Within HSE06, a vacancy of Ge in diamond-cubic Ge (Fd-3m) (at the measured lattice, charge -3, spin 1/2, about C1 symmetry, nucleus: Ge with 4 Ge at 2.45 to 2.49 Å, 4.31 Å from the atom with the most spin) (remark: probably depends on the cell's size; sensitive to the k-mesh; the isotropic part lacks core polarization) is found to have a principal HFCC A(⁷³Ge), smallest in magnitude of -7.10 MHz, a germanium-73 hyperfine tensor eigenvalue with the middle absolute value of -7.38 MHz and a ⁷³Ge A-tensor eigenvalue of largest magnitude of -13.9 MHz.
Within HSE06, the V_Ge defect in rutile germania (charge 0, spin 1, about Cs symmetry, nucleus: Ge with 6 O at 1.73 to 2.17 Å, 2.96 Å from the atom with the most spin) (remark: a lower, rearranged state exists; the state is in doubt; the ground state is unsure; the isotropic part lacks core polarization) is found to have a principal HFCC A(⁷³Ge), smallest in magnitude of 5.19 MHz, a germanium-73 hyperfine tensor eigenvalue with the middle absolute value of 6.32 MHz and a ⁷³Ge A-tensor eigenvalue of largest magnitude of 6.46 MHz.
Within HSE06, the Ge_Al defect in alpha-aluminum oxide (R-3c, no. 167) (charge -2, spin 1/2, about C3 symmetry, nucleus: Ge with 3 O at 2.05 Å, part of the defect and with the most spin) (remark: this charge is never the stable one; the isotropic part lacks core polarization) is found to have a principal HFCC A(⁷³Ge), smallest in magnitude of -52.4 MHz, a germanium-73 hyperfine tensor eigenvalue with the middle absolute value of 78.7 MHz and a ⁷³Ge A-tensor eigenvalue of largest magnitude of 78.7 MHz.
Within HSE06, C on Si's site next to interstitial H in zinc-blende SiGe (F-43m) (an ordered alloy, charge 0, spin 1/2, about C3v symmetry, nucleus: Ge with 4 Si at 2.39 to 2.40 Å, 3.65 Å from the atom with the most spin, mean of 3 alike) (remark: the isotropic part lacks core polarization) is found to have a principal HFCC A(⁷³Ge), smallest in magnitude of -16.1 MHz, a germanium-73 hyperfine tensor eigenvalue with the middle absolute value of -16.8 MHz and a ⁷³Ge A-tensor eigenvalue of largest magnitude of -21.0 MHz.
Within HSE06, Ge on Si's site next to N on O's site in alpha-quartz SiO2 (P3221) (charge +1, spin 1, about C1 symmetry, nucleus: Ge with 3 O at 1.70 to 1.71 Å and 1 N at 1.90 Å, part of the defect, 1.9 Å from the atom with the most spin) (remark: the isotropic part lacks core polarization) is found to have a principal HFCC A(⁷³Ge), smallest in magnitude of 9.11 MHz, a germanium-73 hyperfine tensor eigenvalue with the middle absolute value of 9.39 MHz and a ⁷³Ge A-tensor eigenvalue of largest magnitude of 10.4 MHz.